Calculated properties

- PdZnAl6 (Pmmm, No. 47), ε_[100] = -3%, uniaxial: r2SCAN D(E) averaged from about 0.2 eV below to about 0.2 eV above EF 0.304 states/eV per atom
- Cu2As2O7 (C2, No. 5): SevenNet-l3i5 (machine-learned potential) (remark: not the ground state) ΔHf -0.9 eV atom⁻¹
- PtAu (R-3m, No. 166): RPBE ΔHf 0.0 eV atom⁻¹
- HfZr3O8 (C2/m, No. 12): PBEsol volume per atom 13 A^3/atom